| Crystal | Symmetry | Case | Functional | Result |
|---|---|---|---|---|
| NaLaTa2O6 | P4/mmm | - | LDA | density of states within about 0.2 eV of the Fermi level 0.274 states/eV per atom |
| KScN2I2 | P4/mbm | - | optB88-vdW | density of states within about 0.4 eV of the Fermi level 0.384 states/eV per atom |
| B1 LiBr | - | - | TPSS | mean electron effective mass 0.34 electron masses |
| Si2CGe | Cm | -2% biaxial strain in the (001) plane | PBEsol | density of states within about 0.4 eV of the Fermi level 0.164 states/eV per atom; mean in-plane stress, positive in tension -4.558 GPa |